{"formula": "Ir₃Al₄", "sg": "R-3m, rhombohedral", "case": "neutral Al_Ir defect (11-fold site), 28 atoms/cell", "xc": "r2SCAN", "electronic density of states near the Fermi level (within about 0.4 eV) [states/eV per atom]": 0.269}
{"formula": "ZrCu₇Al₅", "sg": "Cm, monoclinic", "case": "neutral V_Cu defect (site 2 of 3), 26 atoms/cell", "xc": "optB88-vdW", "electronic density of states near the Fermi level (within about 0.4 eV) [states/eV per atom]": 0.343}
{"formula": "MnFe₃Pt", "sg": "Fmm2, orthorhombic", "xc": "r2SCAN", "remark": "doubtful: the cells may differ in a second way, such as a distortion that only some of them made, so their differences needn't come from the stated change", "electronic density of states near the Fermi level (within about 0.4 eV) [states/eV per atom]": 0.543, "electron spin polarization in an energy window around EF [%]": -24.39, "maximum atom-resolved spin moment [Bohr magnetons]": 3.498}
{"formula": "Hf₂Zr₂TiN₅", "sg": "I4mm, tetragonal", "case": "neutral V_Hf defect (site 1 of 2), 50 atoms/cell", "xc": "PBEsol", "electronic density of states near the Fermi level (within about 0.4 eV) [states/eV per atom]": 0.329}